Au-Cu compound Au₂Cu₁₃ (P1̄), Li_Au center, site fraction 1/4 by SOGGA (remark: doubtful: it includes the strain energy of another functional's geometry) => substitution energy -0.09 eV